Calculations on HgInPSe in R3m with DFT (LDA) yield a volume of 26 Å³/atom.
With r2SCAN+D3(BJ)-ATM, we obtain for Al2CaGe2O8 in P-3, no. 147 a mean electron mass of 0.44 m_e.
Calculations on Mg2Pd3Ga in P-3m1 with PET-OMAD-S (machine-learned potential) yield a volume of 15 Å³/atom.
Calculations on K2ThGeSeS3 in Pm with LAK (remark: doubtful: it includes the strain energy of another functional's geometry) yield an energy of formation of -1.5 eV/atom.